crystal & system & method & remark & result \\
\hline
TiN(001)/a-HfO2/TiN(001) stack with an interstitial N & distance to the outermost electrode plane 2.2 Å, interface 1, sheet density 8.6×10¹³ cm⁻² & GGA-PBEsol & one site in one model; the defect moves or rebonds away from this site; includes a wider rearrangement of the stack; not checked against measurements & formation energy at the electrode's Fermi level (against N2 molecules) -1.13 eV \\
N_O in the TiN(001)/m-ZrO2(010)/TiN(001) stack & 3.4 Å from the electrode's outer plane at interface 1, in the monoclinic ZrO2, at a site bonded to 1 Ti + 2 Zr, 9.2×10¹³ per cm² & LAK & one site in one model; the defect moves or rebonds away from this site; includes a wider rearrangement of the stack; not checked against measurements & formation energy at the electrode's Fermi level (against N2 molecules and O2 molecules) 2.83 eV \\
an O vacancy in a stack of amorphous HfO2 between TaN(001) electrodes with 4.8 more O per nm² & 4.1 Å from the electrode's outer plane at interface 1, in the amorphous HfO2, at a site bonded to 3 Hf, 8.0×10¹³ per cm² & r²SCAN & one site in one model; includes a wider rearrangement of the stack; not checked against measurements & formation energy at the electrode's Fermi level (against O2 molecules) 5.82 eV; scavenging energy to move this site's O into the electrode (negative if favourable) (in a vacancy of N that the electrode already has) 3.91 eV; energy to move this site's O to the nearer interface (negative if favourable) 2.36 eV \\
interstitial O in a stack of monoclinic HfO2(010) between W(110) electrodes with 5.6 more O per nm² & distance to the outermost electrode plane 1.3 Å, interface 2, sheet density 9.4×10¹³ cm⁻² & HSE & one site in one model; not checked against measurements & formation energy at the electrode's Fermi level (against O2 molecules) -3.66 eV \\
substitutional N_O in the O-enriched (+5.6 O/nm²) Mo(110)/m-HfO2(010)/Mo(110) junction & in monoclinic HfO2, 9.9 Å from the outermost electrode layer at interface 1, site with 3 Hf nearest neighbours, areal density 9.4×10¹³ cm⁻² & LAK & one site in one model; not checked against measurements & formation energy at the electrode's Fermi level (against N2 molecules and O2 molecules) 3.84 eV \\
La_Hf defect in a TiN(111)/orthorhombic Hf0.5Zr0.5O2/TiN(111) capacitor & defect density 6.3×10¹³ cm⁻², site with O coordination number 7 in orthorhombic-phase Hf0.5Zr0.5O2, 7.7 Å from the outer plane of the electrode at interface 2 & LAK & one site in one model; far spins add noise; not checked against measurements & formation energy at the electrode's Fermi level (against double hcp La and hcp Hf) 0.42 eV \\
substitutional Cl_O in the Ti3AlC(001)-electrode/a-HfO2/Ti3AlC(001)-electrode stack & 1.9 angstrom from the electrode's outer atomic plane at interface no. 1, bonding partners 1 Al and 2 Hf, 7.2×10¹³ per square centimetre & GGA-PBEsol & one site in one model; includes a wider rearrangement of the stack; not checked against measurements & formation energy at the electrode's Fermi level (against Cl2 molecules and O2 molecules) 3.84 eV \\